Computed values

crystal & system & theory & remark & calculated band gap at Γ of the host cell before the molecule is added [eV] & calculated band gap Eg of the simulation cell (Γ point, pre-reactive complex) [eV] & calculated gamma-point energy gap of the simulation cell at the TS geometry [eV] & calculated Eg (supercell, Γ, product state) [eV] \\
\hline
hydrogenated amorphous silicon carbonitride (SiCN:H) with 21% H (modelled as Si46N32C26H28) & reaction Si-N + H2 → Si-H + H-N of one molecule with one Si-N bond, at one 1.87 Å bond picked for a low transition state, with the attacked Si bonded to 3 N and 1 C, and the leaving N to 3 Si at angles of 108° and 133° to the bond & PBE0-D3(BJ) on r²SCAN+rVV10 geometries & the glass is a bond-switching model; this glass's gap and easiest reactions may be those of defects & 4.64 & 4.63 & 4.63 & 4.60 \\